With PET-OMat-S+D3(BJ) (machine-learned potential), we obtain for bismuthinite (bismuth(III) sulfide) (-0.8% axial strain in the [001] direction) a softest optical mode frequency at q = 0 (negative if unstable) of 35.90 cm-1.

With HSE06, we obtain for Na2TlPBr6 (R-3) a computed smallest valence-to-conduction band gap at the same k-point of 2.643 eV.

Calculations on chi-Co3W with BEEF-vdW yield a DOS near EF (about ±0.2 eV) of 0.626 states/eV per atom, a near-EF spin polarization of -26.36 % and a largest on-site spin moment of 0.401 μB.

With LDA, we obtain for ordered Rb0.5Cs0.5ScTe2 (P-6m2, #187) a bulk elastic modulus of 36 GPa.

Calculations on Po3TeSe8 (P2/m) with HSE06+D3(BJ) yield a computed bandgap energy of 0.73 eV.

With rev-vdW-DF2, we obtain for BiVO4 (C2) a computed bandgap energy of 2.98 eV.

Calculations on F6LiMoTl (P312, #149) with r2SCAN yield a volume per atom of 16.5 A^3/atom.

With rVV10, we obtain for PtSSnTe3 (P3m1, #156) (+1% axial strain in the [11-20] direction) a DOS near EF (about ±0.2 eV) of 0.518 states/eV per atom, an energy relative to the unstrained structure of 0.346 meV per atom and an applied uniaxial stress (σ > 0 for tension) of 0.517 GPa.

With r2SCAN, we obtain for WH (tungsten monohydride) (P6_3/mmc, #194) ((0001) in-plane biaxial strain of -4.5%) a volume per atom of 8.3 A^3/atom.

Calculations on AgCu2Ni3O6 (C2/m, #12) with SevenNet-l3i5 (machine-learned potential) yield a volume per atom of 10.5 A^3/atom.

With PBEsol, we obtain for HfS5SeSn2 (P3m1, #156) an electron effective mass m* of 0.49 mₑ.

Calculations on C2NZr3 (I4/mmm, #139) with HSE06 yield a volume per atom of 12.6 A^3/atom.

Calculations on Ga3Al2AsSb4 (R3m) (-2.4% uniaxial strain along [0001], other dimensions held) with HSE06 yield a computed bandgap energy of 0.23 eV.

Calculations on HfIn2Zn (P4/mmm, #123) with rMS-RPBEl yield a volume per atom of 19.8 A^3/atom.

Calculations on AgAsCs2 (Cmcm, #63) ((001) in-plane biaxial strain of +1.5%) with PBEsol yield a volume per atom of 35.6 A^3/atom.

Calculations on CaZrSb (P4/nmm) with r2SCAN yield a DOS near EF (about ±0.2 eV) of 0.306 states/eV per atom, a ħω_p (directional average) of 2.647 eV, a bare in-plane plasma frequency ωp,ab of 3.221 eV, a product of resistivity and electron mean free path, averaged over directions of 36.42 10⁻¹⁶ Ω m² and a ρλ perpendicular to the c-axis of 24.61 10⁻¹⁶ Ω m².